Computed values

When NaLiNb2Se6 (R32) (external pressure of 6 GPa) is calculated with DFT-r2SCAN (remark: doubtful), the density of electronic states g(E) within roughly 0.2 eV on either side of the Fermi level is 0.156 states/eV per atom.
When ordered Ge0.6Si0.4 (R-3m) (biaxially strained by +1.2% in the (0001) plane) is calculated with GFN1-xTB (tight binding), the E_strain is 3.132 meV atom⁻¹ and the average of the two in-plane principal stresses (tension taken as positive) is 1.757 GPa.
When Ba4AlSn3 (Pmm2) (biaxially strained by +3.6% in the (001) plane) is calculated with revTPSS, the density of electronic states g(E) within roughly 0.2 eV on either side of the Fermi level is 0.553 states/eV per atom.
We ran DFT-PBEsol on InB5As6 (Cm) and found that its average nearest-neighbor distance is 2.112 Å, its unit cell dimension a is 6.125 Å, its unit-cell edge length b is 10.62 Å, its lattice parameter c is 6.109 Å, its interaxial angle β in the conventional cell is 109.4 degrees and its average B-site bond length (4 nearest neighbors) is 2.114 Å.